Computed values

HfSi3O8 in P3m1, No. 156 by PBEsol -> cell volume per atom 19.8 Å³/atom
Ca2Cd3Si in R-3m by PET-OMAD-S (machine-learned potential) -> cell volume per atom 22.6 Å³/atom